Computed values

Compound & Space group & System & Method & Remark & Result \\
\hline
LiNbO3-type ZnPbO3 & R3c & neutral Pb vacancy, 40-atom cell & SCAN & - & total spin magnetic moment of the cell 4 μB; maximum site-projected spin moment 0.663 μB \\
ZnCdTe$_2$ & No. 160 & In-for-Zn substitution, 1 of 7 replaced & PBE0 & doubtful & total spin magnetic moment of the cell 1 μB \\
zinc-blende ZnSe & - & Mn-for-Zn substitution, 1 of 16 replaced & OFR2 & - & total spin magnetic moment of the cell 5 μB; maximum site-projected spin moment 4.290 μB \\
CaPdO$_3$ & No. 63 & neutral Ca vacancy defect, cell size N$_{atoms}$ = 30 & optB86b-vdW & - & total spin magnetic moment of the cell 2 μB; maximum site-projected spin moment 0.242 μB \\
RbK2SbBr6 & R3, #146 & S_Br center (site 2 of 2), 1 in every 18 substituted & DFT (PBEsol) & - & total spin magnetic moment of the cell 1 μB; maximum site-projected spin moment 0.161 μB \\
CaIn$_2$Bi$_2$ & No. 194 & Ta-for-Ca substitution, 1 of 6 replaced & mBEEF & doubtful: the moment doesn't fit the electron count, so bands are partly filled on this k-mesh & total spin magnetic moment of the cell 1.245 μB; maximum site-projected spin moment 0.851 μB \\
Rb2NaMnO4 & P21/m & S substituting for O (site 1 of 3), 1 in 16 & r2SCAN+rVV10 & - & total spin magnetic moment of the cell 8 μB; maximum site-projected spin moment 1.546 μB \\
LaBSiO5 & P31 & neutral Cu interstitial, 24-atom cell & optPBE-vdW & - & total spin magnetic moment of the cell 1 μB; maximum site-projected spin moment 0.207 μB \\